First-principles data

[hybrid DFT (HSE06)] Al3In4P4As3 (Cm), Se_As defect (site 2 of 3), 1/9 substitution (remark: doubtful: it includes the strain energy of another functional's geometry): substitution energy = 0.59 eV
[vdW-DF2] ScFeRuCP (Cmc21) (remark: doubtful: it includes the strain energy of another functional's geometry): enthalpy of formation = -0.51 eV per atom